Computed values

MFM capacitor at V = 0 (film: Pca21 Hf0.5Zr0.5O2 (001), both electrodes: TiN (111) with Ti termination), 8 cation planes thick, ordered alloy, rock-salt TiN strained to fit the film, abrupt single-domain model, polarization counted from cubic fluorite, polarized from bottom to top, with one added H atom between cation planes 3 and 4 from the bottom, one per 79 Å², neutral cell, planes counted from the interface that the polarization points away from; r2SCAN+rVV10 (remark: not checked against measurements; the film became distorted at an interface); defect-induced band shift in cation layer 7 with respect to the Fermi level: -0.05 eV; defect-induced band shift in cation layer 8 with respect to the Fermi level: -0.01 eV